First-principles data

* Mn3InGaAl (space group Pm): MACE-MPA-0 (machine-learned potential) (remark: doubtful: it relaxed to a cell whose proportions differ from the given one's by over 8%) alloy formation enthalpy from the Cmmm parent compounds Mn3Ga2Al and Mn3In2Al 19.49 meV per atom